First-principles data

* V5W4Ru (space group No. 123), (101) facet, film 8.9 angstroms in thickness: AM05 vacuum work function 3.23 eV
* V3Mo (space group No. 63), (010) facet, film 12.6 angstroms in thickness: DFT (r2SCAN) DOS within ~0.2 eV of E_F 1.351 states/eV per atom
* HfS2 (space group No. 166): HSE06+D3 computed band-gap energy 1.91 eV; vs measured: HfS2 (P-3m1): band gap 1.96 eV
* InGaTe2, Ni_{In} in a sheet, on 1 of 9 sublattice sites: HISS largest local spin magnetic moment μ_spin 1.428 Bohr magnetons
* MgIrZn, (110) thin film, approx. thickness 9 Å, Al instead of the outermost Mg: DFT (r2SCAN) vacuum work function 4.78 eV
* Ba3LaFe2O9 (space group No. 164), V_{Ba}⁰ (12-fold site), 30-atom simulation cell: LDA+U DOS within ~0.4 eV of E_F 0.356 states/eV per atom, near-E_F spin polarization 14.84 %, total spin magnetic moment of the cell 13.52 Bohr magnetons, largest local spin magnetic moment μ_spin 3.068 Bohr magnetons
* HfZr4MoN6 (space group No. 156), Pb_{Zr} (site 1 of 4), on 1 of 16 sublattice sites: optB88-vdW DOS within ~0.4 eV of E_F 0.386 states/eV per atom
* Y3O (space group No. 182), C_{i}⁰, 24-atom simulation cell: DFT (r2SCAN) DOS within ~0.4 eV of E_F 1.016 states/eV per atom
* LaIn2BiSe4 (space group No. 10): hybrid DFT (HSE06) heat of formation -0.95 eV per atom
* Hf4Co7Ge6 (space group No. 229), Ti_{Hf}, on 1 of 8 sublattice sites: hybrid DFT (HSE06) DOS within ~0.4 eV of E_F 0.441 states/eV per atom
* ZrTaC2 (space group No. 129), (100) facet, film 9.6 angstroms in thickness: HLE17 vacuum work function 4.01 eV
* Zr3CoNiSi3 (space group No. 38), Fe_{Ni}, on 1 of 6 sublattice sites: MACE-MPA-0 (machine-learned potential) substitutional energy 0.42 eV
* Ge11Si (space group No. 5), As_{Ge} (site 1 of 6), on 1 of 44 sublattice sites: DFT (LDA) (remark: doubtful: it includes the strain energy of another functional's geometry) substitutional energy 0.33 eV
* YInSe3 (space group R3m), I substituting for Se (next to 1 In), 1 in 21: HSE06+D3(BJ) (remark: doubtful: it includes the strain energy of another functional's geometry) substitutional energy 0.44 eV
* CaMg2CdTe4 (space group I4/mmm): DFT-PBEsol ρ 5.325 g/cc, avg. NN distance r_NN 2.971 Å, a 6.076 Å, c 12.02 Å, mean Te–neighbor distance (6 nearest neighbors) 3.028 Å
* Ag2BiSbSe4 (space group No. 74), (110) facet, film 5.7 angstroms in thickness: HSE12s E_vac − E_VBM 5.07 eV
* Mg2CeSi2 (space group No. 123): SOGGA largest local spin magnetic moment μ_spin 0.393 Bohr magnetons
* SrCa3Pt (space group No. 221): hybrid DFT (HSE06) heat of formation -0.46 eV per atom
* Hg6SSe2Te3 (space group No. 1), Sb_{Te} (site 1 of 3), on 1 of 9 sublattice sites: optB88-vdW (remark: doubtful: it includes the strain energy of another functional's geometry) substitutional energy 0.85 eV
* Nb4Au (space group No. 12), (100) facet, film 20.2 angstroms in thickness: hybrid DFT (HSE06) DOS within ~0.2 eV of E_F 0.833 states/eV per atom
* MnHgTe2 (space group R-3m), Al substituting for Hg, 1 in 7: DFT-PBEsol substitutional energy 0.62 eV
* LaRuSn3 (space group No. 107), Sb_{Sn} (6-fold site), on 1 of 15 sublattice sites: AM05 DOS within ~0.4 eV of E_F 0.441 states/eV per atom
* NaBa2Ta3O9 (space group No. 164), Ta_{i}⁰, 30-atom simulation cell: hybrid DFT (HSE06) DOS within ~0.4 eV of E_F 0.180 states/eV per atom
* HfNbMn2 (space group No. 123), Zr_{Nb}, on 1 of 8 sublattice sites: DFT (r2SCAN) (remark: doubtful) total spin magnetic moment of the cell 5.066 Bohr magnetons
* MgHgZn4S6 (space group No. 156), Mg_{Zn}⁰ (site 1 of 4), 36-atom supercell, referenced to the pure elements: hybrid DFT (HSE06) ΔE_f -1.21 eV
* GdNi4As2 (space group P42/mnm), (001) surface, 9.3 Å film: PET-OMat-S (machine-learned potential) surface formation energy 1.69 J m-2
* Au4InSnSb2 (space group I4/mmm): MS-B86bl (remark: doubtful: it includes the strain energy of another functional's geometry) heat of formation -0.14 eV per atom
* Sr3Zn2Sn4 (space group No. 12), Sb_{Sn} (3-fold site), on 1 of 12 sublattice sites: BEEF-vdW (remark: doubtful: it includes the strain energy of another functional's geometry) substitutional energy -0.18 eV
* LaNi2Al5 (space group No. 71), Zn_{Ni}, on 1 of 8 sublattice sites: r²SCAN+rVV10 DOS within ~0.4 eV of E_F 0.314 states/eV per atom
* Hf4Ti4C5 (space group No. 160): PET-MAD-S 1.6 (machine-learned potential) heat of formation -0.87 eV per atom
* Sr2LaNbN4 (space group No. 31), La_{i}⁰, 32-atom simulation cell: MS2 total spin magnetic moment of the cell 1 Bohr magnetons, largest local spin magnetic moment μ_spin 0.109 Bohr magnetons
* TaWMo4RuIr (space group No. 25): PET-OMat-S (machine-learned potential) V/N 15.8 Å3/atom